Computed values

Compound  Space group  Case  Theory  Remark  Result
Ag$_{3}$Li$_{2}$Lu  P$\bar{3}$m1  -  PET-OMAD-S (machine-learned potential)  doubtful: the cell and its end members may not have kept one structure  enthalpy of mixing ΔH$_{mix}$ from the C2/m end members LuAg$_{5}$ and LuLi$_{5}$ -161.0 meV/atom
CuZn2P2O8  P-1  -  PBEsol  -  formation enthalpy -1.83 eV atom⁻¹
manganese aluminum  Pm$\bar{3}$m  substitutional Hg on the Al site (HgAl), on 1 of 16 sublattice sites  PBEsol+DMFT  -  largest paramagnetic-state d-shell local moment at long times 2.090 Bohr magnetons; maximum equal-time d-shell moment 2.657 Bohr magnetons
orthorhombic perovskite scandium aluminate(1 0 0) surface  -  7.8 Å thin film  r²SCAN+D3(BJ)  -  IP 6.74 eV
Sc2TiZn3  P4/mmm  (110) surface, 13.7 Å film  PBEsol  -  γ$_{surf}$ 1.61 J/m^2
Ba7Al4Ge9  Fmm2  -  r2SCAN  -  density of states N(E) averaged over approximately E$_{F}$ ± 0.4 eV 0.302 states/eV per atom
Pt9ZnSn2  P4/mmm  Sb substituting for Sn, 1 in 8  optB88-vdW  -  density of states N(E) averaged over approximately E$_{F}$ ± 0.4 eV 0.513 states/eV per atom
InGaAlAs3  P3m1  neutral As vacancy (next to 3 Al and 1 In), 24-atom cell  PBEsol  doubtful: the moment doesn't fit the electron count, so bands are partly filled on this k-mesh  net spin magnetic moment per cell 0.561 Bohr magnetons; maximum local spin moment 0.031 Bohr magnetons
AlInCaF$_{6}$  P312  substitutional Cu on the Ca site (CuCa), on 1 of 6 sublattice sites  SevenNet-l3i5 (machine-learned potential)  -  substitution energy 6.71 eV
zinc blende ZnS  F$\bar{4}$3m  substitutional Si on the Zn site (SiZn), on 1 of 16 sublattice sites  r2SCAN  -  a-axis length 5.425 Å; ⟨d⟩ from the doped site to its 4 NNs 2.533 Å; ΔV/V (per-atom volumes) 2.020 %
HInO2  P213  Cd substituting for In, 1 in 8  r2SCAN  -  net spin magnetic moment per cell 1 Bohr magnetons; maximum local spin moment 0.139 Bohr magnetons
Cd$_{8}$Se$_{7}$Te  Pm  neutral interstitial Se (Se$_\text{i}$), 32-atom host supercell  M08-SO  -  calculated largest gap near E$_{F}$ 2.628 eV; calculated energy gap between occupied and unoccupied states 2.628 eV
Mo$_{3}$TiTe$_{8}$  Cm  substitutional Cl on the Te site (ClTe) (site 1 of 4), on 1 of 16 sublattice sites  r²SCAN+rVV10  -  substitution energy -1.64 eV
AgRhLa$_{2}$Mg$_{4}$  Amm2  -  PBEsol  -  density of states N(E) averaged over approximately E$_{F}$ ± 0.4 eV 0.614 states/eV per atom
Mg12In3Ga  P4/mmm  neutral In-on-Mg antisite (site 3 of 5), 32-atom cell  r2SCAN  -  density of states N(E) averaged over approximately E$_{F}$ ± 0.4 eV 0.364 states/eV per atom
SnInYBr$_{6}$(11$\bar{2}$0) surface  P312  11.1 Å thin film  HSE06  -  electron affinity 2.96 eV
La3Si2N3O4  I-4m2  neutral Cu interstitial, 60-atom cell  PBEsol  -  calculated largest gap near E$_{F}$ 1.178 eV; calculated energy gap between occupied and unoccupied states 0.000 eV
Ni6GaAl5  Cmmm  -  MACE-MPA-0 (machine-learned potential)  -  bulk modulus B 169 GPa
Mo$_{2}$CSi(11$\bar{2}$0) surface  P$\bar{6}$m2  4.4 Å thin film  PBEsol  -  γ$_{surf}$ 2.73 J/m^2
ScSeS(1 1 0) surface  C2/m  14.5 Å thin film  PBEsol  -  IP 4.26 eV
Cd$_{2}$Si$_{2}$SbPAs$_{2}$  C2  -  evGW0@PBEsol  -  calculated electronic band gap 1.18 eV
Ir$_{2}$RuY$_{4}$(0001) surface  R$\bar{3}$m  15.5 Å thin film  r²SCAN+D3(BJ)  -  work function 2.76 eV
InAuY  P31m  neutral Au antisite on the Y site (AuY), 27-atom host supercell  PBEsol  -  density of states N(E) averaged over approximately E$_{F}$ ± 0.4 eV 0.459 states/eV per atom
SnGe3  Pmm2  -  r2SCAN  -  formation enthalpy 0.06 eV atom⁻¹
GeAs$_{2}$Te$_{4}$  R$\bar{3}$m  -  sX-LDA  -  calculated largest gap near E$_{F}$ 0.443 eV; calculated energy gap between occupied and unoccupied states 0.443 eV
Cs2SnSb2  C2/c  Se substituting for Sb, 1 in 12  HSE06  -  calculated largest gap near E$_{F}$ 0.576 eV; calculated energy gap between occupied and unoccupied states 0.576 eV; net spin magnetic moment per cell 1 Bohr magnetons; maximum local spin moment 0.149 Bohr magnetons
AuPtCa$_{4}$(1 0 1) surface  P4/mmm  12.1 Å thin film  r2SCAN  -  γ$_{surf}$ 0.49 J/m^2
Pb$_{5}$S$_{2}$Se$_{3}$  C2/m  substitutional In on the Pb site (InPb) (next to 6 Se), on 1 of 15 sublattice sites  MVS  doubtful: the moment doesn't fit the electron count, so bands are partly filled on this k-mesh  net spin magnetic moment per cell 0.820 Bohr magnetons; maximum local spin moment 0.265 Bohr magnetons
MgCaK$_{2}$As$_{2}$  P$\bar{4}$m2  substitutional Si on the As site (SiAs), on 1 of 8 sublattice sites  PBEsol+D3  -  net spin magnetic moment per cell 1 Bohr magnetons; maximum local spin moment 0.517 Bohr magnetons
ScNbGe  P4/nmm  (001) surface, 7.4 Å film  r2SCAN  -  γ$_{surf}$ 1.13 J/m^2
Ta3TiV2C6  P3m1  neutral Ta vacancy (site 3 of 3), 48-atom cell  HSE06  -  density of states N(E) averaged over approximately E$_{F}$ ± 0.4 eV 0.250 states/eV per atom
Np$_{4}$SO$_{3}$  Pm$\bar{3}$m  substitutional Ta on the Np site (TaNp) (next to 4 O and 2 S), with 12.5% tantalum  PBEsol+U  -  net spin magnetic moment per cell 28.04 Bohr magnetons; maximum local spin moment 3.429 Bohr magnetons